First-principles data

LiNbO3 in C2/m (+1.6% uniaxial strain along [010]) was studied in PBEsol, where its harmonic mean of the directional hole effective masses equals 1.433 m0, its E_strain equals 1.386 meV per atom and its uniaxial stress (tension positive) equals 2.488 GPa.
ordered Cd0.25Zn0.75Se in Amm2 was studied in r2SCAN, where its harmonic mean of the directional hole effective masses equals 0.273 m0.
MgCd2HgSe4 in Pmm2 was studied in GLLB-SC (remark: doubtful), where its harmonic mean of the directional hole effective masses equals 0.288 m0.
PbGeSTe in Pmmn was studied in PBE (remark: doubtful), where its harmonic mean of the directional hole effective masses equals 0.100 m0.
ordered Sn0.25Ge0.75Se in Pm was studied in LDA (remark: doubtful: the gap is so narrow that the bands may be inverted), where its harmonic mean of the directional hole effective masses equals 0.324 m0.
Within r2SCAN, Pb2BiTaO6 in Amm2 (+1.12% shear strain between [001] and [100]) is found to have a harmonic mean of the directional hole effective masses of 0.651 m0, an E_strain of -0.052 meV per atom and a stress in shear of -0.088 GPa.
Within GLLB-SC, barium titanate in Pm-3m (using the BaZrO3 cell parameters) (remark: doubtful) is found to have a harmonic mean of the directional hole effective masses of 1.588 m0.
Within SCAN, K4ZnP2 in R-3m (remark: doubtful) is found to have a harmonic mean of the directional hole effective masses of 2.709 m0.
SnGeSiN4 in Pm was studied in PBE (remark: doubtful), where its harmonic mean of the directional hole effective masses equals 1.883 m0.
chalcostibite copper antimony disulfide in Pnma ((001) in-plane biaxial strain of -0.8%) was studied in PBE+D3(BJ), where its harmonic mean of the directional hole effective masses equals 2.094 m0.
Within PBE, InB5Al2N8 in I-4m2 is found to have a harmonic mean of the directional hole effective masses of 0.895 m0.
Within r2SCAN, ordered Hf0.75Zr0.25O2 in P1 is found to have a harmonic mean of the directional hole effective masses of 2.519 m0.
Within PBEsol, Ba2ZrTiO6 in Pmm2 (+0.8% uniaxial strain along [100]) (remark: doubtful) is found to have a harmonic mean of the directional hole effective masses of 1.216 m0.
Within PBE, In2AlP2As in Imm2 (ε_[010] = -1%, uniaxial) is found to have a harmonic mean of the directional hole effective masses of 0.188 m0, an E_strain of 0.738 meV per atom and a uniaxial stress (tension positive) of -0.933 GPa.
Within PBEsol, InGaAlN3 in Cmc21 (at 2.5 GPa) (remark: doubtful) is found to have a harmonic mean of the directional hole effective masses of 0.537 m0.
Within PBEsol, InAlGa2S6 in Cm (+1.5% uniaxial strain along [010]) (remark: doubtful) is found to have a harmonic mean of the directional hole effective masses of 0.928 m0.